First-principles data

C20H14N2O2 [P-1] was studied in r2SCAN+rVV10, where its calculated E_g^dir equals 2.14 eV.